crystal  symmetry  theory  remark  ω_max(Γ) [1/cm]
tetragonal Cu8Au  I4/mmm  PET-OMAD-S (machine-learned potential)  without LO-TO splitting  232
monoclinic BiScCa2O6  P21/c  SevenNet-l3i5+D3(BJ) (machine-learned potential)  without LO-TO splitting  668
NbFeIrAl  F-43m  PET-OMat-S (machine-learned potential)  without LO-TO splitting  292
CaCu2Zn2  I4/mmm  PBEsol  without LO-TO splitting  236
trigonal AlGaInAs3  P3m1  PBEsol  without LO-TO splitting  355
rhombohedral InKSbH  R3m  PET-OMat-S+D3(BJ) (machine-learned potential)  without LO-TO splitting  1399
orthorhombic ordered Hf0.5Ti0.5Si2  F222  PET-OMAD-S (machine-learned potential)  without LO-TO splitting  388
tetragonal OsBeSi  I4mm  PET-OMat-S+D3(BJ) (machine-learned potential)  without LO-TO splitting  580
tetragonal Au3Mg5  I4/mcm  PET-OMat-S (machine-learned potential)  without LO-TO splitting  412
rhombohedral Co6Nb5Ta2  R-3m  PBEsol  without LO-TO splitting  316
MgAg2Cu  I4/mmm  EAM (force field)  without LO-TO splitting  317
tetragonal CdNa2SiSe4  I-4  PET-MAD-S 1.6 (machine-learned potential)  without LO-TO splitting  407
SrCa2Cu9  C2/m  PET-MAD-S 1.6 (machine-learned potential)  without LO-TO splitting  226
tetragonal Pt4IrSc5  P4/mmm  PET-OMat-S (machine-learned potential)  without LO-TO splitting  286
rhombohedral AgPdPtB  R3m  PET-OMAD-S (machine-learned potential)  without LO-TO splitting  505
cubic InIr4Se8  F-43m  PET-MAD-S 1.6 (machine-learned potential)  without LO-TO splitting  231
MnRu5Al4  P4/mmm  PBEsol  without LO-TO splitting  350
tetragonal LaBaS2F  P4/nmm  PBEsol  without LO-TO splitting  365
tetragonal SnAuPd  I4mm  PBEsol  without LO-TO splitting  155
tetragonal Au5MgSr  I-4m2  PBEsol  without LO-TO splitting  284
monoclinic Zn6Ir3Mg2  C2/m  PBEsol  without LO-TO splitting  318
Ca2MgIn6  P-3m1  PET-OMat-S (machine-learned potential)  without LO-TO splitting  259
hexagonal GaCrNbC  P63mc  r2SCAN  without LO-TO splitting  644
LaLu2AlO6  Pmn21  PBEsol  without LO-TO splitting  650